compound	case	theory	remark	impurity potential seen by holes 0.16 eV from EV at a crystal momentum transfer of 0.72 Å⁻¹ (rms matrix element × V_cell) [eV Å³]
3C polytype of SiC (F-43m) with gallium substituting for 3.12% of the silicon at a dopant density of 1.5×10²¹ cm⁻³	neutral dopants arranged periodically, fixed undoped r2SCAN cell, without spin-orbit interaction	TASK on r2SCAN geometries	not checked against measurements	43